First-principles data

trigonal WTl₂O₄ [P3̄m1] by r2SCAN meta-GGA → electron DOS mass 3.68 mₑ, electron effective mass in the lightest direction 0.98 mₑ, effective electron mass m_n* in the direction of largest mass 1.54 mₑ, splitting between the lowest and next conduction bands at the conduction band minimum 0.44 eV, hole DOS mass 6.33 mₑ, hole effective mass in the lightest direction 1.57 mₑ